First-principles data

When CrMnFeAl in R3m, No. 160 is calculated with r²SCAN, the nearest neighbours (Cr–Fe) is 2.32 Å, the nearest neighbours (Cr–Mn) is 2.52 Å and the nearest neighbours (Fe–Al) is 2.53 Å. We ran r²SCAN on Ca3Ag4Ge4 in Immm, No. 71 and found that its nearest neighbours (Ge–Ge) is 2.52 Å, its nearest neighbours (Ag–Ge) is 2.64 Å and its nearest neighbours (Ca–Ge) is 3.12 Å. We ran r2SCAN+rVV10 shifted to the HSE06 gap on C2H4Ba2F2O6S2 in P21/c, No. 14 and found that its refractive index at long wavelengths is 1.62, its electronic permittivity is 2.62, its refractive index at 589 nm is 1.63, its birefringence at long wavelengths is 0.019, its birefringence at 589 nm is 0.019 and its Abbe number is 76. We ran r²SCAN on SrBiPtO6 in P312, No. 149 and found that its states at the Fermi level is 0.43 per eV per atom. We ran r²SCAN on La6RhAu3 in P21/c and found that its calculated band gap with spin-orbit coupling is 0.00 eV. When Ba5Zn3 in P4/mmm, No. 123 is calculated with r2SCAN+rVV10, the width of hyperbolic range is 0.00 eV and the mean interband ε2 from 800 to 2500 nm is 25. When W2Rh5Pt5 in C2/m is calculated with r²SCAN, the energy of formation is -0.2 eV per atom. When EuMnOTe2 in C2/m is calculated with r²SCAN, the volume is 22 Å³ per atom. When Nb2VIn in P4/mmm, No. 123 is calculated with r²SCAN, the permittivity at 633 nm (ε1) is 6.6 and the permittivity at 633 nm (ε2) is 29. When BaYSn in P4/nmm, No. 129 is calculated with r²SCAN, the sizes of spin moments (with spin-orbit coupling, Y) is 0.35 μB. We ran HSE on K3Mg2CoF9 in P-3m1, No. 164 and found that its calculated band gap is 5.1 eV. We ran r2SCAN+rVV10 on Sr5Pd2Bi5 in C2/m, No. 12 and found that its elastic constant (C46) is -1.1 GPa. When MnBr2Cl2 in C2/c, No. 15 is calculated with r2SCAN+U+rVV10, the volume is 29 Å³ per atom. We ran r2SCAN+rVV10 on Tl3LaNp2Se6 in C2/m and found that its volume is 31 Å³ per atom. When Ag2PSe4 in Cmcm, No. 63 is calculated with r²SCAN, the mean Bader charge (Ag) is 0.39 e, the mean Bader charge (P) is 0.52 e and the mean Bader charge (Se) is -0.33 e. We ran r2SCAN+U on Na2MoReO6 in P21/c and found that its mean electron mass is 2.30 electron masses. We ran HSE on SrAgInF6 in P42nm, No. 102 and found that its calculated least direct gap is 4.27 eV and its calculated band gap with spin-orbit coupling is 4.05 eV. When LaY5N6 in C2/m, No. 12 is calculated with r²SCAN, the bulk modulus is 161 GPa. When NbCl5 in P21/c, No. 14 is calculated with r2SCAN+rVV10, the energy of formation is -1.6 eV per atom. Experimentally, NbCl5 (C2/m) has a formation enthalpy of -796 kJ/mol (298 K). We ran r2SCAN shifted to the HSE06 gap + spin-orbit coupling on BiAsO3 in P21/c, No. 14 and found that its refractive index at long wavelengths is 2.27, its electronic permittivity is 5.16, its refractive index at 589 nm is 2.37, its birefringence at long wavelengths is 0.054, its birefringence at 589 nm is 0.077 and its Abbe number is 17. When RhCu5Au2 in I4/mmm, No. 139 is calculated with r²SCAN, the colour CIELAB (L*) is 85, the colour CIELAB (a*) is 1, the colour CIELAB (b*) is 6 and the colour CIELAB (C*) is 6. When beta-LaYbS3 is calculated with r²SCAN, the sunlight absorbed by an opaque piece is 79 %, the daylight through a 10 nm film is 80 %, the width of hyperbolic range is 0.00 eV and the mean interband ε2 from 800 to 2500 nm is 5.0. We ran r²SCAN on GdNi3 in R-3m and found that its resistivity times mean free path along worst axis is 19.3 ×10⁻¹⁶ Ω m² and its spin polarisation of current is -8 %. We ran r²SCAN on NbRhSb in F-43m, No. 216 and found that its volume is 20 Å³ per atom.